Crystal	Case	Functional	Remark	Result
bare Cu(111)	reaction Ru(PhEt)(Et-chd) → RuC8H12* + C8H10* (Ru(PhEt)(Et-chd) = (1-ethyl-1,4-cyclohexadiene)(ethylbenzene)ruthenium), 1.48 nm² cell	r²SCAN+rVV10	this method missed its lab check on barriers; an approximate top, which may be no true saddle	ΔE‡ (from the adsorbed state) 0.85 eV; transition-state energy referenced to the reactants at infinite separation -0.44 eV
clean ruthenium (0001) surface	reaction [C8H17O3P]H* + RuO4 → [C8H17O3P]ORuO2(OH)* at a full inhibitor layer of octylphosphonic acid (bound by OctPO3H2 → PC8H18O3* + ½ H2; 5.7 per nm²), 1.57 nm² cell, gas at 10 Pa	transition-state theory on optB88-vdW//r²SCAN+rVV10	not checked against measurements; with estimated vibrations	Arrhenius E_a of the reaction from the adsorbed state at 250 °C 1.38 eV; log10 of the rate constant from the adsorbed state in s⁻¹ at 250 °C -2.4; log10(k_−1/s⁻¹) for the reverse step at 250 °C -3.6; lg of the reactive collision probability at the surface at 250 °C -9.7
clean tungsten (110) surface	reaction [C4H9S]* + Mo(cht)(CO)3 → [C4H9S]Mo(cht)(CO)2* + CO (Mo(cht)(CO)3 = tricarbonyl(cycloheptatriene)molybdenum) at a full inhibitor layer of butanethiol (bound by BuSH → C4H9S* + ½ H2; 6.1 per nm²), 1.48 nm² cell, gas at 10 Pa	transition-state theory on optB88-vdW//r²SCAN+rVV10	not checked against measurements; from a constrained structure, not a true saddle; its electronic state is in doubt; the final products' energy is unknown; with estimated vibrations	common logarithm of the net per-site reaction rate in s⁻¹ at 150 °C, competition from other reactions ignored -93.1; common logarithm of the net per-site reaction rate in s⁻¹ at 250 °C, competition from other reactions ignored -76.2; common logarithm of the net per-site reaction rate in s⁻¹ at 350 °C, competition from other reactions ignored -64.7
α-cristobalite SiO2(101) surface with 4.9 Si-H groups per nm²	reaction Si-H* + Ru(PhEt)(Et-chd) → Si-Ru(Et-chd)(PhEt·H)* (Ru(PhEt)(Et-chd) = (1-ethyl-1,4-cyclohexadiene)(ethylbenzene)ruthenium), 1.63 nm² cell	HSE06-D3(BJ)//r²SCAN+rVV10	not checked against measurements; the path runs on past a lower product	annealed-surface reaction energy, separated reactants to adsorbed products 0.33 eV
TiN (100), bare	reaction [C6H5N]H* + MoO2(acac)2 → [C6H5N]MoO(OH)(acac)2* (MoO2(acac)2 = bis(acetylacetonato)dioxomolybdenum) at a full inhibitor layer of aniline (bound by aniline → C6H6N* + ½ H2; 4.5 per nm²), 1.78 nm² cell	optB88-vdW//r²SCAN+rVV10	not checked against measurements; from a constrained structure, not a true saddle; its electronic state is in doubt	transition-state energy referenced to the reactants at infinite separation 4.26 eV; ΔE‡ (from the adsorbed state) 5.12 eV
amorphous HfO2 with 6.7 OH/nm²	diethylzinc adsorbed, 1.19 nm² cell, gas at 10 Pa	transition-state theory on ωB97M-V//r²SCAN+rVV10	not checked against measurements; one patch of a glass that a learned potential made	log10(equilibrium coverage) of the molecularly adsorbed species at 250 °C, as a fraction of sites and with reactions neglected -3.2
clean molybdenum (110) surface	reaction Hf(MeCp)2Me2 → Hf(MeCp)2Me* + Me* (Hf(MeCp)2Me2 = dimethylbis(methylcyclopentadienyl)hafnium), 1.12 nm² cell	rev-vdW-DF2//r²SCAN+rVV10	r2SCAN+rVV10 missed its lab check on barriers; from a constrained structure, not a true saddle; the adsorbed molecule has a nearly broken bond	ΔE‡ (from the adsorbed state) 0.91 eV
amorphous Si3N4 with 4.3 NH2 and 4.3 NH per nm²	tetrakis(dimethylamido)hafnium adsorbed on a full inhibitor layer of phenol (bound by phenol → C6H5O* + H*; 1.7 per nm²), 1.16 nm² cell	r²SCAN+rVV10	one patch of a glass that a learned potential made; the slab has a lower form	d_min(N_molecule–H_surface) 2.35 angstrom; height of the precursor Hf atom above the topmost heavy atom of the undisturbed layer -0.2 angstrom; net Bader charge of the adsorbed molecule 0.00 e